Q: What does r²SCAN+rVV10 give for RuNb₅CN₅ (space group P3m1)?
A: The density of states within about 0.4 eV of the Fermi level is 0.522 states/eV per atom.

Task: estimate the TM result for SnRh₂Cr (space group I4/mmm) (-1% axial strain in the [110] direction).
Answer: density of states within about 0.4 eV of the Fermi level 0.500 states/eV per atom and largest spin moment on one atom 2.816 μB

Task: estimate the N12 result for RhCu5 (space group P2/m).
Answer: density of states within about 0.4 eV of the Fermi level 0.509 states/eV per atom

Q: What does PBEsol give for Al₂RhCu (space group P4/mmm)?
A: The density of states within about 0.4 eV of the Fermi level is 0.362 states/eV per atom and the highest zone-centre vibration of the computed cell is 345.7 cm⁻¹.